Relaxed structures from a DFT study of one Ne atom in amorphous LaAlO3

They can include metastable forms, forms that only their symmetry keeps from distorting, and reference structures, such as a clean host or a free molecule. Many lattices were held, and may come from another functional. Learned potentials proposed many of the starting structures, and made any amorphous part.

A cell of the film with one added Ne (21 Al, 21 La, 1 Ne and 63 O atoms), relaxed in r2SCAN+rVV10:
106
Lattice="11.3085 -0.0974 0.2055 -0.0969 11.4172 0.0077 0.2044 0.0072 11.6078" pbc="T T T"
O 10.998 3.232 0.382
Al 9.386 4.214 0.503
La 3.507 5.954 0.514
O 0.988 5.937 0.552
O 8.114 5.695 0.736
Al 1.239 10.422 0.668
O 2.382 3.694 0.799
O 5.215 3.954 0.936
O 6.351 10.132 0.865
O 0.849 0.7 0.977
O 3.807 1.264 1.155
O 8.276 2.953 1.154
Al 0.603 4.376 1.336
Al 3.888 2.98 1.421
O 4.893 7.561 1.557
O 0.169 9.212 1.581
La 10.059 7.166 1.754
O 8.832 11.296 1.903
O 10.208 4.846 2.058
Al 7.658 10.028 2.066
O 8.099 8.335 2.214
La 4.552 10.378 2.354
La 6.906 4.695 2.487
O 2.161 10.435 2.472
La 1.671 1.387 2.874
O 1.021 4.055 3.041
O 3.319 5.909 3.119
La 8.273 1.598 3.184
O 6.15 2.256 3.189
O 3.602 3.147 3.21
Al 4.586 7.126 3.248
Al 0.667 9.772 3.15
O 6.845 10.391 3.668
Al 2.561 4.496 3.76
O 6.074 6.445 3.894
O 3.972 8.609 3.978
O 11.27 11.098 4.048
O 3.937 0.676 4.227
Al 4.778 2.244 4.222
O 9.86 6.874 4.178
O 8.288 3.923 4.253
O 0.895 8.476 4.347
La 7.704 7.938 4.674
La 10.405 4.536 4.861
O 0.335 2.174 5.044
Al 2.537 8.631 5.015
O 9.054 0.987 5.334
Al 10.74 0.555 5.39
O 2.221 4.18 5.438
Al 10.808 7.652 5.457
O 5.085 2.824 5.805
Ne 4.579 5.421 5.834
Al 3.49 0.192 5.856
O 2.534 10.129 5.904
O 9.711 8.909 6.005
Al 1.507 2.755 6.231
O 2.876 7.484 6.249
La 7.001 11.265 6.159
La 7.114 4.063 6.375
O 11.218 6.305 6.498
O 7.908 6.347 6.598
O 2.575 1.44 6.697
O 6.685 8.83 6.754
O 4.767 11.327 6.936
O 10.966 -0.078 6.994
O 9.335 3.948 7.056
La 2.054 5.691 7.339
La 4.371 8.879 7.422
Al 9.847 9.917 7.431
O 7.095 1.78 7.485
O 0.848 3.51 7.634
Al 7.031 7.352 7.735
O 5.38 6.704 7.952
O 8.414 10.773 7.953
La 9.477 1.844 8.134
La 4.724 2.126 8.114
La 1.281 11.197 8.526
La 9.745 5.807 8.616
O 6.2 4.06 8.69
O 10.792 9.184 8.672
O 2.846 9.608 8.886
O 3.54 4.551 8.954
Al 5.106 5.388 9.079
O 7.964 7.354 9.212
O 0.793 5.786 9.315
O 11.27 1.36 9.607
O 2.879 1.385 9.801
La 1.399 3.291 9.929
O 5.265 9.029 9.991
La 7.069 10.789 10.037
O 8.386 1.339 10.227
O 5.47 1.115 10.331
O 9.267 4.202 10.288
Al 3.555 9.111 10.388
Al 10.487 9.153 10.395
O 5.499 5.981 10.669
Al 1.037 6.864 10.664
O 0.492 10.319 10.739
La 7.057 3.173 10.762
O 2.614 7.676 10.783
O 10.771 7.528 10.973
O 8.982 9.818 10.958
Al 3.899 0.72 11.071
La 6.993 7.628 11.441
O 3.207 10.447 11.534
La 10.258 0.772 11.642

A cell of the film with one added Ne (21 Al, 21 La, 1 Ne and 63 O atoms), relaxed in r2SCAN+rVV10:
106
Lattice="11.3085 -0.0974 0.2055 -0.0969 11.4172 0.0077 0.2044 0.0072 11.6078" pbc="T T T"
O 11.005 3.256 0.4
Al 9.408 4.241 0.483
O 1.015 5.941 0.541
La 3.592 5.895 0.506
O 8.233 5.777 0.653
Al 1.232 10.484 0.676
O 2.42 3.712 0.794
O 0.83 0.756 0.952
O 5.287 3.898 0.98
O 6.274 10.059 0.963
O 3.8 1.267 1.136
O 8.229 3.047 1.157
Al 3.908 2.972 1.419
Al 0.62 4.403 1.351
O 0.134 9.315 1.603
O 5.314 6.973 1.702
La 10.14 7.202 1.76
Ne 2.407 7.965 1.804
O 8.725 11.333 1.906
O 10.217 4.858 2.082
Al 7.644 9.976 2.106
O 8.139 8.287 2.206
La 6.938 4.986 2.381
O 2.174 10.52 2.464
La 4.63 10.681 2.528
La 1.607 1.469 2.871
O 1.057 4.076 3.056
La 8.161 1.678 3.154
O 3.678 3.18 3.192
O 3.323 5.921 3.197
Al 0.697 9.838 3.166
O 5.948 1.495 3.341
Al 4.685 7.015 3.38
Al 2.603 4.49 3.801
O 6.898 10.202 3.759
O 4.045 8.603 3.852
O 11.28 11.141 4.072
O 8.133 3.96 4.188
O 6.084 6.347 4.234
O 9.875 6.869 4.178
O 3.588 0.793 4.321
Al 4.682 2.195 4.289
O 0.931 8.467 4.287
La 7.741 7.987 4.709
La 10.333 4.534 4.84
Al 2.608 8.56 4.907
O 0.292 2.223 5.056
O 9.023 1.029 5.275
Al 10.703 0.598 5.387
Al 10.85 7.656 5.432
O 2.297 4.105 5.47
O 5.074 2.946 5.775
Al 3.339 0.159 5.917
O 2.551 10.015 5.875
O 9.769 8.926 5.995
O 3.009 7.382 6.102
La 6.983 11.295 6.133
Al 1.467 2.746 6.264
La 6.998 4.285 6.309
O 11.268 6.3 6.462
O 8.027 6.432 6.644
O 2.474 1.402 6.811
O 6.69 8.863 6.8
O 4.718 11.34 6.859
O 10.942 -0.031 6.994
O 9.26 3.983 6.985
La 2.094 5.683 7.299
La 4.367 8.855 7.369
Al 9.846 9.947 7.421
O 7.042 1.751 7.487
O 0.788 3.563 7.624
Al 7.066 7.388 7.755
O 5.438 6.635 7.862
O 8.407 10.796 7.945
La 9.409 1.896 8.122
La 4.731 2.128 8.087
La 9.77 5.798 8.574
La 1.233 11.211 8.582
O 6.214 4.04 8.659
O 10.767 9.219 8.684
O 2.835 9.595 8.832
O 3.554 4.544 8.93
Al 5.125 5.37 9.041
O 7.992 7.362 9.231
O 0.82 5.799 9.286
O 11.223 1.393 9.613
O 2.857 1.41 9.804
La 1.373 3.307 9.914
O 5.264 9.026 9.97
La 7.054 10.793 10.013
O 8.36 1.333 10.244
O 5.455 1.102 10.317
O 9.287 4.173 10.256
Al 3.546 9.121 10.344
Al 10.465 9.155 10.405
O 5.541 5.943 10.631
Al 1.087 6.859 10.642
La 7.051 3.182 10.747
O 2.684 7.637 10.741
O 0.441 10.356 10.758
O 10.838 7.553 10.981
O 8.935 9.771 10.977
Al 3.879 0.72 11.054
La 7.053 7.652 11.423
O 3.158 10.457 11.479
La 10.234 0.777 11.657

A cell of the film with one added Ne (21 Al, 21 La, 1 Ne and 63 O atoms), relaxed in r2SCAN+rVV10:
106
Lattice="11.3085 -0.0974 0.2055 -0.0969 11.4172 0.0077 0.2044 0.0072 11.6078" pbc="T T T"
O 10.993 3.235 0.38
Al 9.402 4.256 0.501
O 1.02 5.929 0.538
La 3.562 5.903 0.495
O 8.161 5.738 0.72
Al 1.211 10.452 0.663
O 2.392 3.7 0.77
O 5.238 3.876 0.94
O 6.273 9.941 0.928
O 0.795 0.712 1.008
Ne 6.417 1.172 1.108
O 3.767 1.254 1.152
O 8.28 3.019 1.161
Al 0.612 4.38 1.322
Al 3.865 2.967 1.415
O 0.201 9.229 1.591
O 5.286 6.962 1.682
La 10.102 7.186 1.783
O 8.809 -0.073 1.871
O 10.242 4.883 2.039
Al 7.622 10.004 2.105
O 8.145 8.339 2.32
La 4.559 10.488 2.446
La 6.884 4.799 2.462
O 2.185 10.471 2.489
La 1.643 1.408 2.892
O 1.011 3.998 3.017
O 3.254 5.909 3.13
La 8.323 1.702 3.206
O 3.597 3.158 3.198
Al 0.705 9.778 3.161
Al 4.658 6.947 3.343
O 6.232 2.415 3.515
O 6.783 10.407 3.683
Al 2.53 4.486 3.753
O 4.013 8.533 3.776
O -0.022 11.18 3.864
O 8.351 4.039 4.228
O 6.04 6.277 4.217
O 9.896 6.882 4.208
O 3.98 0.761 4.286
Al 4.733 2.378 4.346
O 0.935 8.457 4.326
La 7.731 7.897 4.724
La 10.432 4.558 4.902
Al 2.626 8.543 4.89
O 0.308 2.165 5.05
O 9.056 0.957 5.31
Al 10.736 0.535 5.401
O 2.162 4.172 5.419
Al 10.847 7.676 5.47
O 2.664 10.044 5.774
Al 3.483 0.171 5.864
O 4.851 3.093 5.908
O 9.728 8.923 6.012
O 3.022 7.39 6.102
La 6.977 11.263 6.112
Al 1.488 2.738 6.233
La 7.031 4.166 6.262
O 11.272 6.344 6.524
O 7.981 6.376 6.635
O 2.514 1.382 6.693
O 6.679 8.821 6.768
O 10.947 -0.075 7.014
O 9.304 3.975 7.038
O 4.753 11.335 6.956
O 7.048 1.828 7.298
La 2.121 5.683 7.305
La 4.363 8.859 7.396
Al 9.812 9.931 7.445
O 0.851 3.53 7.625
Al 7.032 7.346 7.745
O 5.39 6.641 7.874
O 8.373 10.794 7.951
La 9.401 1.876 8.095
La 4.711 2.146 8.103
La 9.764 5.82 8.583
La 1.23 11.221 8.568
O 6.229 4.035 8.656
O 10.742 9.2 8.697
O 2.768 9.549 8.831
O 3.553 4.529 8.955
Al 5.125 5.355 9.037
O 7.96 7.35 9.22
O 0.84 5.821 9.289
O 11.209 1.392 9.599
O 2.828 1.406 9.802
La 1.37 3.326 9.912
O 5.221 9.038 9.943
La 7.034 10.761 10.032
O 8.324 1.353 10.197
O 5.428 1.079 10.301
O 9.282 4.223 10.284
Al 3.513 9.127 10.344
Al 10.45 9.152 10.417
O 5.536 5.931 10.624
La 7.068 3.244 10.743
Al 1.066 6.872 10.664
O 2.647 7.68 10.826
O 0.425 10.359 10.756
O 10.801 7.542 10.995
O 8.924 9.774 10.986
Al 3.859 0.728 11.053
La 7.045 7.591 11.452
O 3.144 10.464 11.486
La 10.215 0.818 11.637

A cell of the film with one added Ne (21 Al, 21 La, 1 Ne and 63 O atoms), relaxed in r2SCAN+rVV10:
106
Lattice="11.3085 -0.0974 0.2055 -0.0969 11.4172 0.0077 0.2044 0.0072 11.6078" pbc="T T T"
O 11.028 3.265 0.398
Al 9.418 4.239 0.475
O 1.012 5.981 0.542
La 3.566 5.976 0.521
O 8.226 5.745 0.63
Al 1.249 10.468 0.694
O 2.439 3.774 0.781
O 0.819 0.737 0.977
O 5.32 3.902 1.007
O 6.267 10.091 0.974
O 3.796 1.307 1.144
O 8.27 3.011 1.142
Al 0.631 4.426 1.34
Al 3.91 3.013 1.417
O 0.209 9.243 1.608
O 5.318 6.981 1.691
La 10.141 7.201 1.754
O 8.744 11.323 1.911
O 10.221 4.867 2.067
Al 7.652 9.967 2.092
O 8.128 8.268 2.192
La 6.948 5 2.385
O 2.197 10.503 2.463
La 4.627 10.691 2.527
La 1.603 1.466 2.878
O 1.053 4.073 3.039
La 8.14 1.667 3.148
O 3.687 3.201 3.19
O 3.282 5.954 3.157
Al 0.741 9.796 3.171
O 5.938 1.459 3.448
Al 4.673 7.02 3.36
Al 2.595 4.502 3.776
O 4.026 8.609 3.781
O 6.915 10.179 3.756
O 0.002 11.19 3.879
O 8.132 3.947 4.18
O 6.065 6.348 4.218
O 9.864 6.87 4.169
O 3.534 0.811 4.337
Al 4.644 2.205 4.323
O 0.946 8.432 4.304
La 7.734 7.974 4.704
La 10.335 4.52 4.835
Al 2.636 8.512 4.884
O 0.282 2.2 5.037
O 9.025 0.998 5.234
Al 10.701 0.57 5.37
O 2.274 4.074 5.434
Al 10.845 7.637 5.428
O 5.002 2.993 5.8
Al 3.317 0.128 5.92
O 2.583 9.957 5.876
O 3.105 7.317 6.038
O 9.775 8.901 6.032
La 6.964 11.294 6.091
Al 1.457 2.714 6.247
La 6.993 4.245 6.307
O 11.273 6.264 6.433
O 8.015 6.404 6.631
O 2.445 1.365 6.822
O 6.676 8.841 6.797
O 4.724 11.344 6.82
O 10.917 -0.022 6.994
O 9.27 3.968 6.978
La 2.134 5.627 7.253
O 7.04 1.799 7.399
La 4.376 8.843 7.377
Al 9.8 9.972 7.425
O 0.799 3.553 7.605
Al 7.063 7.36 7.747
O 5.431 6.625 7.877
Ne 1.322 8.137 7.862
O 8.353 10.82 7.929
La 9.388 1.888 8.114
La 4.722 2.115 8.081
La 9.778 5.775 8.562
La 1.198 11.239 8.624
O 6.22 4.024 8.672
O 10.676 9.33 8.748
O 3.559 4.511 8.883
O 2.991 9.811 8.867
Al 5.121 5.349 9.043
O 7.996 7.325 9.219
O 0.859 5.805 9.278
O 11.212 1.415 9.627
O 2.843 1.447 9.828
La 1.381 3.337 9.902
O 5.3 8.983 10.035
La 7.044 10.796 10.044
O 8.349 1.335 10.235
O 9.312 4.161 10.245
O 5.45 1.112 10.318
Al 3.585 9.18 10.369
Al 10.427 9.177 10.456
O 5.508 5.917 10.639
Al 1.081 6.884 10.633
O 2.656 7.719 10.729
La 7.049 3.199 10.758
O 0.429 10.357 10.793
O 10.82 7.553 10.957
O 8.884 9.734 11.042
Al 3.873 0.751 11.065
La 7.057 7.639 11.407
O 3.18 10.49 11.516
La 10.233 0.842 11.68

A cell of the film with one added Ne (21 Al, 21 La, 1 Ne and 63 O atoms), relaxed in r2SCAN+rVV10:
106
Lattice="11.3085 -0.0974 0.2055 -0.0969 11.4172 0.0077 0.2044 0.0072 11.6078" pbc="T T T"
O 11.05 3.251 0.409
Al 9.439 4.213 0.481
O 8.237 5.743 0.602
O 0.998 5.97 0.604
La 3.552 5.978 0.627
Al 1.275 10.432 0.663
O 0.843 0.701 0.949
O 2.437 3.763 0.889
O 6.296 10.035 0.943
O 3.813 1.31 1.114
O 5.351 3.926 1.129
O 8.27 3.011 1.155
Al 0.635 4.404 1.378
Al 3.94 3.004 1.49
O 0.204 9.238 1.587
O 5.323 7.003 1.748
La 10.147 7.181 1.754
O 8.74 11.308 1.926
O 10.203 4.838 2.086
Al 7.653 9.951 2.098
O 8.138 8.256 2.194
La 6.995 5.021 2.407
O 2.214 10.476 2.436
La 4.645 10.67 2.509
La 1.616 1.452 2.852
O 1.036 4.087 3.095
Al 0.743 9.794 3.147
La 8.15 1.667 3.151
O 3.665 3.173 3.248
O 3.302 5.945 3.229
O 5.935 1.45 3.334
Al 4.686 7.022 3.426
O 6.901 10.174 3.749
Al 2.59 4.493 3.825
O 4.035 8.616 3.843
O 0.017 11.198 3.854
O 8.131 3.942 4.212
O 9.874 6.861 4.17
O 3.58 0.77 4.319
Al 4.688 2.165 4.298
O 6.083 6.349 4.278
O 0.945 8.442 4.294
La 7.754 7.997 4.707
La 10.331 4.52 4.859
Al 2.615 8.556 4.915
O 0.309 2.193 5.042
O 9.047 0.991 5.251
Al 10.729 0.562 5.368
Al 10.845 7.652 5.424
O 2.282 4.102 5.491
O 5.117 2.913 5.772
Al 3.335 0.145 5.917
O 2.542 10.001 5.901
O 9.776 8.937 5.974
O 3.061 7.372 6.087
La 6.998 11.297 6.13
Al 1.459 2.732 6.269
La 6.995 4.324 6.325
O 11.243 6.303 6.468
O 8.078 6.453 6.652
O 2.483 1.4 6.815
O 6.727 8.883 6.807
O 4.721 11.327 6.852
O 10.972 -0.044 6.986
O 9.244 3.983 6.997
La 2.073 5.702 7.274
La 4.396 8.843 7.367
Al 9.865 9.944 7.409
O 7.056 1.736 7.499
O 0.724 3.538 7.614
O 5.504 6.649 7.844
Al 7.116 7.41 7.757
O 8.434 10.801 7.937
La 9.429 1.889 8.119
La 4.76 2.121 8.059
La 9.787 5.79 8.593
La 1.264 11.17 8.576
O 6.25 4.053 8.702
O 3.585 4.562 8.668
O 10.775 9.193 8.668
O 2.821 9.492 8.833
Al 5.127 5.387 9.002
O 0.876 5.774 9.334
O 8.012 7.366 9.25
O 11.236 1.355 9.615
O 2.858 1.373 9.79
La 1.335 3.274 9.877
O 5.275 9 9.965
La 7.073 10.773 9.997
O 8.378 1.318 10.249
O 9.338 4.126 10.248
O 5.477 1.034 10.299
Al 3.563 9.101 10.353
Al 10.481 9.131 10.39
Ne 4.32 3.363 10.625
O 5.418 5.954 10.631
Al 1.094 6.858 10.683
O 0.476 10.308 10.747
La 7.102 3.158 10.77
O 2.666 7.677 10.868
Al 3.897 0.704 11.045
O 10.826 7.522 10.962
O 8.978 9.794 10.98
La 7.021 7.626 11.416
O 3.195 10.453 11.469
La 10.246 0.713 11.661

A cell of the film with one added Ne (21 Al, 21 La, 1 Ne and 63 O atoms), relaxed in r2SCAN+rVV10:
106
Lattice="11.3085 -0.0974 0.2055 -0.0969 11.4172 0.0077 0.2044 0.0072 11.6078" pbc="T T T"
O 11.011 3.26 0.387
Al 9.421 4.259 0.47
O 0.992 5.962 0.536
La 3.552 5.961 0.529
O 8.231 5.786 0.631
Al 1.235 10.464 0.639
O 2.423 3.752 0.772
O 0.796 0.723 0.951
Ne 6.447 1.182 0.976
O 5.312 3.898 0.972
O 6.241 9.964 0.976
O 3.787 1.299 1.116
O 8.251 3.072 1.14
Al 0.62 4.41 1.333
Al 3.905 3.009 1.395
O 0.197 9.258 1.568
O 5.316 6.963 1.705
La 10.146 7.197 1.762
O 8.683 11.32 1.905
O 10.222 4.863 2.074
Al 7.621 9.946 2.114
O 8.147 8.267 2.207
La 6.945 5.008 2.366
O 2.208 10.491 2.422
La 4.615 10.641 2.54
La 1.612 1.468 2.837
O 1.06 4.048 3.026
La 8.224 1.723 3.148
Al 0.735 9.81 3.128
O 3.714 3.207 3.178
O 3.265 5.956 3.157
Al 4.662 7.007 3.368
O 6.052 1.482 3.627
Al 2.595 4.497 3.772
O 4.008 8.597 3.791
O 6.851 10.133 3.756
O 0.01 11.211 3.839
O 8.15 3.987 4.18
O 6.047 6.335 4.236
O 9.869 6.862 4.179
O 3.567 0.828 4.306
Al 4.67 2.233 4.341
O 0.925 8.454 4.27
La 7.725 7.966 4.714
La 10.347 4.546 4.847
Al 2.6 8.548 4.878
O 0.29 2.206 5.029
O 9.047 0.994 5.234
Al 10.726 0.567 5.357
O 2.24 4.129 5.434
Al 10.84 7.669 5.422
O 4.949 3.057 5.819
O 2.561 10.015 5.829
Al 3.317 0.171 5.895
O 9.751 8.936 5.973
O 3.029 7.379 6.067
La 6.951 11.331 6.052
Al 1.451 2.753 6.24
La 6.984 4.271 6.292
O 11.262 6.327 6.467
O 8.001 6.43 6.656
O 2.446 1.405 6.798
O 6.68 8.875 6.793
O 4.699 11.367 6.839
O 10.947 -0.039 6.975
O 9.267 4 6.969
La 2.097 5.695 7.275
La 4.358 8.875 7.346
O 7.036 1.826 7.372
Al 9.819 9.961 7.395
O 0.771 3.576 7.599
Al 7.041 7.399 7.756
O 5.407 6.664 7.866
O 8.385 10.837 7.897
La 9.403 1.903 8.076
La 4.701 2.16 8.072
La 9.768 5.837 8.558
La 1.215 11.217 8.576
O 6.205 4.072 8.658
O 10.725 9.222 8.663
O 2.788 9.553 8.805
O 3.538 4.547 8.9
Al 5.098 5.39 9.037
O 7.973 7.389 9.228
O 0.841 5.847 9.275
O 11.198 1.396 9.597
O 2.821 1.443 9.789
La 1.348 3.333 9.886
O 5.242 9.055 9.933
La 7.039 10.803 9.936
O 5.42 1.097 10.243
O 8.334 1.359 10.196
O 9.309 4.202 10.24
Al 3.53 9.147 10.323
Al 10.431 9.162 10.382
O 5.492 5.972 10.63
Al 1.068 6.899 10.646
La 7.075 3.248 10.709
O 0.413 10.354 10.737
O 2.649 7.707 10.826
O 8.912 9.816 10.945
Al 3.86 0.754 11.025
O 10.799 7.561 10.965
La 7.032 7.671 11.42
O 3.14 10.499 11.427
La 10.206 0.77 11.632

A cell of the film with one added Ne (21 Al, 21 La, 1 Ne and 63 O atoms), relaxed in r2SCAN+rVV10:
106
Lattice="11.4109 -0.0648 0.4733 -0.0711 11.2932 -0.0575 0.4808 -0.0543 11.5943" pbc="T T T"
La 1.014 8.615 0.412
O 6.116 9.052 0.742
La 8.37 9.116 0.797
Al 1.162 2.412 0.92
La 4.841 11.044 0.881
O 9.31 2.701 1.138
O 5.07 2.769 1.289
La 7.98 4.877 1.258
Al 9.746 1.003 1.52
O 2.391 1.266 1.523
Al 0.445 5.559 1.473
O 1.21 4.003 1.657
O 1.603 6.761 2.078
La 3.478 4.625 2.198
O 0.606 10.145 2.201
O 11.322 1.433 2.375
O 4.882 6.539 2.409
Al 1.29 0.457 2.644
O 10.151 8.088 2.648
O 10.291 5.256 2.714
Al 5.792 2.477 2.825
O 8.862 0.446 2.912
O 7.283 3.345 3.12
O 7.802 6.377 3.184
O 5.504 0.82 3.376
Al 9.501 6.654 3.404
Al 5.025 7.887 3.58
O 6.157 9.297 3.633
La 9.553 3.012 3.672
Al 2.098 7.292 3.693
O 3.382 8.498 3.752
Al 11.052 9.106 3.782
O 4.707 3.457 3.857
O 1.782 0.451 4.315
O 0.782 8.296 4.322
Al 6.001 10.86 4.404
O 2.342 5.782 4.512
Al 9.102 0.018 4.589
La 6.242 4.957 4.842
O 9.814 9.785 4.784
O 5.536 7.229 5.149
Ne 11.363 4.436 5.151
O 9.662 6.776 5.153
O 7.482 11.112 5.293
O 9.826 1.403 5.386
La 3.855 1.836 5.381
La 7.716 8.415 5.414
O 8.524 4.046 5.529
O 2.03 3.119 5.628
La 2.525 9.863 5.742
O 4.907 10.811 5.818
Al 2.393 4.811 5.974
Al 8.919 5.576 6.216
La 0.437 1.299 6.365
O 5.84 2.921 6.61
O 4.064 4.967 6.575
O 7.394 6.254 6.713
O 0.365 10.016 6.799
O 2.7 0.674 7.024
La 11.256 7.657 6.967
O 2.43 7.935 6.999
La 8.088 2.084 7.241
O 1.337 5.148 7.349
O 6.696 9.147 7.344
Al 5.565 10.51 7.465
O 9.956 5.612 7.57
La 4.973 7.116 7.602
Al 4.892 3.906 7.715
O 10.611 2.967 7.901
O 9.232 8.355 7.987
Al 11.149 4.578 8.275
O 6.486 0.454 8.403
O 4.371 9.59 8.379
O 5.711 5.032 8.743
Al 2.05 8.003 8.703
Al 7.702 8.696 8.745
O 0.396 0.909 8.776
O 9.102 0.699 8.941
O 3.833 3.111 8.883
O 0.417 7.372 8.855
La 2.601 1.126 9.285
La 8.015 5.561 9.286
O 7.955 3.218 9.365
La 10.683 10.077 9.444
O 3.305 7.056 9.508
O 6.638 7.498 9.461
O 1.99 9.551 9.656
Al 7.622 0.172 9.768
La 2.35 4.865 9.924
O 10.888 4.835 10.009
Al 3.741 9.751 10.007
O 8.108 9.809 10.022
La 10.275 2.311 10.263
O 4.223 0.089 10.563
La 5.816 3.055 10.634
O 1.446 2.642 10.808
Al 10.899 6.648 10.762
O 6.946 0.845 11.221
O 9.192 6.538 11.315
O 6.85 5.048 11.383
O 10.888 8.482 11.354
O 3.982 4.924 11.503
O 0.781 6.201 11.462
La 5.367 7.064 11.508
O 3.87 8.977 11.589
O 10.188 -0.069 11.734

A cell of the film with one added Ne (21 Al, 21 La, 1 Ne and 63 O atoms), relaxed in r2SCAN+rVV10:
106
Lattice="11.4109 -0.0648 0.4733 -0.0711 11.2932 -0.0575 0.4808 -0.0543 11.5943" pbc="T T T"
La 0.85 8.661 0.45
Ne 7.629 7.187 0.734
O 5.994 9.364 0.823
O 9.42 2.691 0.943
La 4.614 11.245 0.896
La 8.174 9.722 0.995
Al 1.27 2.429 1.096
O 4.897 2.604 1.301
La 8.181 4.596 1.405
Al 0.51 5.588 1.526
Al 9.847 1.134 1.597
O 2.408 1.189 1.715
O 1.281 4.037 1.852
O 1.58 6.92 2.038
La 3.587 4.74 2.223
O 0.521 10.134 2.253
O 4.909 6.735 2.37
O 11.359 1.52 2.55
O 8.842 0.17 2.694
Al 1.233 0.404 2.757
Al 5.705 2.458 2.83
O 10.102 8.08 2.789
O 10.436 5.268 2.913
O 7.177 3.323 3.037
O 7.837 6.272 3.332
O 5.384 0.82 3.43
Al 9.514 6.619 3.542
Al 2.15 7.445 3.631
Al 5.045 7.963 3.644
O 6.236 9.329 3.748
O 3.419 8.658 3.803
O 4.676 3.486 3.877
Al 11.012 9.105 3.894
O 2.67 5.909 4.252
Al 9.071 0.088 4.429
O 1.697 0.314 4.427
O 0.804 8.314 4.401
Al 5.979 10.918 4.46
La 10.901 3.407 4.621
La 6.4 4.907 4.762
O 1.791 3.244 4.942
O 9.808 9.889 4.875
O 9.941 1.409 5.123
O 5.513 7.227 5.192
O 7.559 0.007 5.308
La 3.655 1.864 5.261
O 9.664 6.797 5.306
O 8.672 4.108 5.515
La 7.716 8.426 5.507
Al 2.276 4.856 5.57
La 2.598 9.808 5.882
O 4.884 10.863 5.87
O 0.688 5.326 6.128
Al 8.906 5.586 6.37
O 5.784 3.013 6.527
O 3.591 4.755 6.73
O 7.364 6.269 6.762
La 11.612 0.784 6.883
O 2.549 0.819 6.972
O 2.408 7.827 7.048
O 0.391 9.882 6.992
La 8.037 2.103 7.066
La 11.234 7.568 7.054
O 10.564 2.883 7.214
O 6.65 9.186 7.428
Al 5.51 10.552 7.524
La 4.949 7.098 7.61
Al 4.784 3.87 7.686
Al 11.215 4.377 7.824
O 9.839 5.488 7.831
O 9.2 8.346 8.113
O 4.216 9.669 8.348
O 6.44 0.518 8.398
O 5.549 5.096 8.663
O 9.12 0.726 8.845
O 0.552 4.045 8.844
Al 2.041 7.942 8.754
Al 7.664 8.74 8.84
O 0.517 7.09 8.934
O 3.945 3.034 8.989
O 7.922 3.189 9.194
O 11.724 0.839 9.268
La 2.509 1.227 9.283
La 7.902 5.518 9.345
O 3.382 7.142 9.553
O 6.609 7.551 9.575
La 10.588 10.074 9.586
Al 7.616 0.295 9.717
O 1.843 9.476 9.696
La 2.477 4.849 9.925
Al 3.603 9.75 10.019
O 8.069 9.926 10.061
La 10.314 2.455 10.186
O 4.072 0.098 10.539
La 5.845 3.067 10.678
Al 10.93 6.627 10.83
O 9.699 5.424 10.903
O 1.638 2.636 10.999
O 6.968 0.927 11.21
O 10.532 8.28 11.399
O 6.933 4.954 11.493
O 0.801 6.13 11.484
O 4.056 5.047 11.571
La 5.301 7.2 11.58
O 3.708 9.021 11.636
O 10.378 -0.006 11.797

A cell of the film with one added Ne (21 Al, 21 La, 1 Ne and 63 O atoms), relaxed in r2SCAN+rVV10:
106
Lattice="11.4109 -0.0648 0.4733 -0.0711 11.2932 -0.0575 0.4808 -0.0543 11.5943" pbc="T T T"
La 0.869 8.648 0.448
O 6.063 9.255 0.833
La 4.64 11.214 0.884
O 9.376 2.646 0.951
Al 1.228 2.412 1.073
La 8.243 9.502 1.083
O 4.865 2.668 1.314
La 8.185 4.659 1.391
Al 0.5 5.57 1.516
Al 9.818 1.078 1.592
O 2.39 1.18 1.658
O 1.249 4.01 1.854
O 1.577 6.888 2.044
La 3.558 4.719 2.223
O 0.562 10.113 2.261
O 4.891 6.695 2.405
O 11.341 1.49 2.544
O 8.79 0.131 2.671
Al 1.251 0.397 2.745
O 10.176 8.043 2.723
Al 5.697 2.479 2.821
O 10.413 5.253 2.889
O 7.155 3.38 3.003
O 7.842 6.369 3.258
O 5.374 0.836 3.412
Al 9.53 6.628 3.52
Al 2.134 7.412 3.645
Al 5.019 7.955 3.639
O 6.198 9.332 3.727
O 3.394 8.636 3.808
O 4.672 3.493 3.893
Al 11.028 9.081 3.869
O 2.666 5.877 4.261
Al 9.059 0.073 4.4
O 1.751 0.318 4.411
O 0.789 8.29 4.407
Al 5.973 10.929 4.436
La 10.877 3.373 4.579
La 6.388 4.921 4.741
O 9.741 9.819 4.763
O 1.767 3.2 4.994
O 9.993 1.351 5.103
O 5.507 7.232 5.186
O 7.545 0.034 5.271
La 3.697 1.872 5.29
O 9.648 6.809 5.284
O 8.676 4.112 5.463
La 7.675 8.405 5.46
Al 2.252 4.832 5.579
La 2.594 9.807 5.872
O 4.895 10.862 5.864
O 0.651 5.337 6.07
Al 8.907 5.579 6.341
La 0.296 0.92 6.412
O 5.794 3.053 6.534
O 7.359 6.252 6.736
O 3.554 4.735 6.757
O 2.603 0.819 7.001
O 2.394 7.835 7.045
O 0.372 9.911 6.97
La 8.034 2.151 7.144
La 11.208 7.584 7.072
Ne 9.129 10.63 7.085
O 10.526 2.88 7.21
O 6.692 9.192 7.416
Al 5.539 10.552 7.517
La 4.943 7.133 7.619
Al 4.791 3.895 7.701
Al 11.212 4.376 7.777
O 9.831 5.472 7.806
O 9.204 8.245 8.251
O 4.245 9.661 8.34
O 6.501 0.501 8.389
O 5.508 5.15 8.681
Al 2.028 7.954 8.749
O 0.629 4.058 8.758
O 0.53 7.064 8.929
Al 7.658 8.759 8.872
O 3.98 3.034 9.014
O 9.11 0.904 9.105
O 7.806 3.303 9.167
O 11.75 0.855 9.262
La 2.537 1.222 9.316
La 7.914 5.601 9.326
O 3.376 7.183 9.561
O 6.566 7.589 9.567
La 10.578 10.13 9.64
O 1.844 9.48 9.696
Al 7.592 0.336 9.802
La 2.503 4.885 9.882
Al 3.619 9.706 10.016
O 8.066 9.962 10.072
La 10.408 2.543 10.235
O 4.086 0.058 10.535
La 5.825 3.174 10.709
Al 10.94 6.592 10.815
O 9.744 5.346 10.873
O 1.547 2.64 10.979
O 6.844 0.966 11.237
O 10.502 8.217 11.398
O 6.952 5.139 11.514
O 0.815 6.106 11.47
O 4.066 4.996 11.553
La 5.356 7.181 11.615
O 3.722 9.015 11.655
O 10.374 11.157 11.809
